Crystal  Symmetry  System  expt.  Method  Remark  Result
CsAgF3  C2/m  Cu replacing Ag (CuAg), 1 in every 6 substituted  -  PBEsol+DMFT  -  max. long-lived d moment (PM state) 0.911 Bohr magnetons; largest unscreened (instantaneous) d-shell local moment 0.980 Bohr magnetons
SrFe2P4  I4/mmm  Se replacing P (SeP), 1 in every 16 substituted  -  r2SCAN meta-GGA  -  lattice parameter a 6.656 Å; c 5.327 Å; average distance from the dopant site to its 4 nearest neighbors 2.371 Å; volume change per atom 1.740 %
(100) MgCoB surface  P4/nmm  d_slab = 10.5 Å  -  GGA-PBEsol  -  E_surf 2.17 J/m²
YV2Pd9  P4/mmm  neutral missing Pd atom (Va_Pd) (site 1 of 4), 24-atom simulation cell  -  GGA-PBEsol  doubtful: the cell, or its vacuum, may be too small for this result  average displacement of first-nearest-neighbor atoms away from the defect site -0.001 Å
CoNiP  P4/nmm  -  -  GGA-PBEsol  -  cell volume per atom 10.5 Å3/atom
ordered In0.5Ga0.5Se  P3m1  atomically thin sheet, 2 ML  -  vdW-DF-cx  -  IP 5.77 eV
(101) PdAuAl4 surface  P4/mmm  d_slab = 10.3 Å  -  optB88-vdW  -  electronic DOS in a window of about ±0.2 eV centered on the Fermi energy 0.392 states/eV per atom
UPt  R-3m  -  UPt (phase not stated): band gap = 0 eV (a metal, no gap)  mBEEF  -  theoretical band gap 0.00 eV
ordered InP0.75As0.25  I212121  Ge replacing As (GeAs), 1 in every 4 substituted  -  GGA-PBEsol  -  theoretical energy of the lowest unoccupied state relative to the highest occupied state 0.000 eV
UAu2  P6/mmm  Ga replacing Au (GaAu), 1 in every 24 substituted  -  GGA-PBEsol  not the ground state  electronic DOS in a window of about ±0.4 eV centered on the Fermi energy 1.697 states/eV per atom; spin polarization ratio near the Fermi energy 64.75 %; total spin magnetic moment of the cell 26.59 Bohr magnetons; largest local magnetic moment (spin contribution) 2.132 Bohr magnetons
Sr3RhN3  P63/m  neutral N vacancy, 28-atom cell, from the pure elements  -  r2SCAN+SOC  -  formation enthalpy 1.24 eV
LaCr4Al8  C2/m  Si substituting for Al (14-fold site), 1 in 16  -  mBEEF  -  electronic DOS in a window of about ±0.4 eV centered on the Fermi energy 0.576 states/eV per atom; spin polarization ratio near the Fermi energy -7.62 %; total spin magnetic moment of the cell 9.986 Bohr magnetons; largest local magnetic moment (spin contribution) 1.453 Bohr magnetons
TaVB4  P6/mmm  (11-20) surface, 6.1 Å film  -  r2SCAN meta-GGA  -  electronic DOS in a window of about ±0.2 eV centered on the Fermi energy 0.236 states/eV per atom
Hf2TaIr  P4/mmm  -  -  HSE06 hybrid DFT  -  electronic DOS in a window of about ±0.4 eV centered on the Fermi energy 0.633 states/eV per atom
La2GaAl5  Amm2  (010) surface, 16.5 Å film  -  r2SCAN meta-GGA  -  mean nearest-neighbour (NN) spacing 2.841 Å; film thickness measured between the outermost atomic centers 16.03 Å; min. internuclear distance 2.705 Å
(11-20) InGa3PAs3 surface  R3m  d_slab = 10.1 Å  -  AM05  -  theoretical E_g^dir 1.088 eV